Computed values

When Mn/Ir(111) (single adatom, B step, triangular microfacet) is calculated with transition-state theory on RPBE with r2SCAN+rVV10's prefactor (remark: the same calculation in r2SCAN+rVV10 missed its lab check on barriers), the rate per path of hopping on the terrace (25 °C) is 2.9e+09 s⁻¹, the rate per path of hopping on the terrace (100 °C) is 1.1e+10 s⁻¹ and the rate per path of hopping on the terrace (250 °C) is 5.2e+10 s⁻¹.